First-principles data

ordered Hf₀.₅Zr₀.₅O₂ [Pc], Sc–C defect pair (Sc_Hf–C_O), polar orthorhombic phase, Hf and Zr in alternate (001) planes, charge +2, spin 1/2, on the O site with 1 Hf and 2 Zr at a mean 2.11 Å, about C1 symmetry, nucleus: Hf with 7 O at 2.02 to 2.30 Å and 1 C at 2.66 Å, 2.66 Å from the atom with the most spin | HSE06 (remark: the isotropic part lacks core polarization) | principal component of A(¹⁷⁷Hf) with the smallest absolute value 6.53 MHz | intermediate-magnitude principal value of the ¹⁷⁷Hf hyperfine tensor 7.12 MHz | principal component of A(¹⁷⁷Hf) with the largest absolute value 7.98 MHz